First-principles data

compound	symmetry	system	method	result
Zr5Si3O	P63/mcm	partner: Mg(0001)	r2SCAN+rVV10	adhesion energy per unit area on Mg(0001) calculated with r2SCAN+rVV10 2.32 J/m²; r2SCAN+rVV10 wetting ratio with Mg(0001) 1.64
W2Ti4O	Fd-3m, cubic	partner: Mg(0001), face: (1 1 1)	r2SCAN+rVV10	adhesion energy per unit area on Mg(0001) calculated with r2SCAN+rVV10 2.98 J/m²; r2SCAN+rVV10 wetting ratio with Mg(0001) 2.10
η-carbide-type Ni2Ti4O	-	partner: Mg(0001)	r2SCAN+rVV10	adhesion energy per unit area on Mg(0001) calculated with r2SCAN+rVV10 3.06 J/m²
Hf2BSb	P63/mmc	partner: Mg(0001)	r2SCAN+rVV10	adhesion energy per unit area on Mg(0001) calculated with r2SCAN+rVV10 2.41 J/m²
Zr3MgN	Pm-3m, cubic	partner: Mg(0001)	r2SCAN+rVV10	adhesion energy per unit area on Mg(0001) calculated with r2SCAN+rVV10 2.56 J/m²; r2SCAN+rVV10 wetting ratio with Mg(0001) 1.81
D022 Al3Ti	-	partner: Mg(0001)	r2SCAN+rVV10	adhesion energy per unit area on Mg(0001) calculated with r2SCAN+rVV10 1.79 J/m²; r2SCAN+rVV10 wetting ratio with Mg(0001) 1.26; interfacial energy γ with the magnesium (0001) surface calculated using r2SCAN+rVV10 0.72 J/m²
Cu2Ti2Y2O	I4/mmm, tetragonal	partner: Mg(0001), face: (1 0 0)	r2SCAN+rVV10	adhesion energy per unit area on Mg(0001) calculated with r2SCAN+rVV10 1.96 J/m²; r2SCAN+rVV10 wetting ratio with Mg(0001) 1.38; interfacial energy γ with the magnesium (0001) surface calculated using r2SCAN+rVV10 0.69 J/m²
Ti4Tc2O	Fd-3m	partner: Mg(0001)	r2SCAN+rVV10	adhesion energy per unit area on Mg(0001) calculated with r2SCAN+rVV10 3.08 J/m²